Calculated properties

Q: What does r²SCAN give for La$_{2}$Ir$_{2}$Zn (space group Immm)?
A: The atomic volume is 22.0 Å3/atom.